| formula | space group | case | theory | result |
|---|---|---|---|---|
| InNiGe | F-43m | (110) surface, d_slab = 8.4 Å | DFT-PBEsol | density of states within about 0.2 eV of the Fermi level 0.617 states/eV per atom |
| Y3Cu4Zn2 | C2/m | (110) surface, d_slab = 11.6 Å | DFT (r2SCAN) | density of states within about 0.2 eV of the Fermi level 0.702 states/eV per atom |
| TiNbMoZn | P4mm | (110) surface, d_slab = 9.2 Å | DFT (LDA) | density of states within about 0.2 eV of the Fermi level 0.934 states/eV per atom |
| CoCuSn2 | P-3m1 | - | DFT (r2SCAN) | density of states within about 0.2 eV of the Fermi level 0.587 states/eV per atom; mean Fermi velocity 6.068 10⁵ m/s |